## intermediate in the aqueous cleavage of the Si-N bond of Si(OH)3-N(SiH3)2 (a cluster model of silicon nitride) by acetic acid, 3 further explicit waters, etchant at 1 mol/L, associative path; at this point: adduct
B3LYP-D4/C-PCM results
length of the Si–N bond to the leaving group: 2.022 Å

## fifth transition state in the aqueous cleavage of the Si-N bond of Si(NHSiH3)(NH2)2-NHSiH3 (a cluster model of silicon nitride) by H2F3⁻, 3 further explicit waters, etchant at 1 mol/L, associative path; at this point: H transfer
B3LYP-D4/C-PCM results
length of the Si–N bond to the leaving group: 1.968 Å
magnitude of the imaginary wavenumber: 989 cm^-1

## fourth intermediate in the aqueous cleavage of the Si-N bond of Si(NH2)F2-N(SiH3)2 (a cluster model of silicon nitride) by H2PO4⁻, 3 further explicit waters, etchant at 1 mol/L, associative path; at this point: adduct
B3LYP-D4/C-PCM results
length of the Si–N bond to the leaving group: 1.825 Å

## Int-1 in the proton-assisted (H$_3$O⁺) aqueous hydrolysis of the Si-N bond in the silicon nitride model SiF$_3$-N(SiH$_3$)$_2$, 1 further explicit water, etchant at 1 mol/L, associative path; at this point: adduct
B3LYP-D4/C-PCM results
length of the Si–N bond to the leaving group: 1.700 Å
Si–O bond distance (new bond): 1.980 Å
new bond–leaving group bond angle: 90 °

## transition state of the first step of aqueous silicon–nitrogen bond cleavage by OH⁻ in the silicon nitride model compound SiF$_3$–NHSiH$_3$, no further explicit waters, etchant at 1 mol/L, associative path; at this point: Si-O forms and H transfer
B3LYP-D4/C-PCM results
length of the Si–N bond to the leaving group: 1.659 Å
magnitude of the imaginary wavenumber: 130 cm^-1
length of the forming Si–O bond: 2.827 Å
angle of the bond being formed to the leaving-group bond: 66 °

## product complex of the gas-phase ligand exchange Ta((CH3)3CN)(N(CH3)2)3 + SiH2I2 → Ta((CH3)3CN)(N(CH3)2)2I + SiH2IN(CH3)2, singlet state
ωB97X-D3(BJ) results
Si-N bond distance (bond that forms during the reaction): 1.82 Å
Mayer bond index of the Si-N bond that the reaction creates: 0.82

## third transition structure of acid hydrolysis by H$_3$O⁺ of the Si-N bond of Si(NH$_2$)$_3$-NH$_2$ (silicon nitride cluster model) in water, 6 further explicit waters, etchant at 1 mol/L, associative path; at this point: 2 H transfers
B3LYP-D4/C-PCM results
length of the Si–N bond to the leaving group: 2.073 Å
magnitude of the imaginary wavenumber: 594 cm^-1

## third transition state in the aqueous cleavage of the Si-N bond of Si(NH2)F2-NHSiH3 (a cluster model of silicon nitride) by HO2⁻ (keeping its O-O bond), 3 further explicit waters, etchant at 1 mol/L, associative path; at this point: Si-O forms and 2 H transfers
B3LYP-D4/C-PCM results
length of the Si–N bond to the leaving group: 1.777 Å
magnitude of the imaginary wavenumber: 839 cm^-1
length of the forming Si–O bond: 1.978 Å
angle of the bond being formed to the leaving-group bond: 92 °